Within r²SCAN, HfZr2Ti (No. 119) is found to have a magnitude of the spin contribution to the titanium magnetic moment in the presence of SOC of 0.62 μB and a net spin moment with SOC of 0.53 μB per formula unit. Within r2SCAN+U+rVV10, Tl3V2Br9 (No. 194) is found to have a magnitude of the spin contribution to the vanadium magnetic moment in the presence of SOC of 1.81 μB.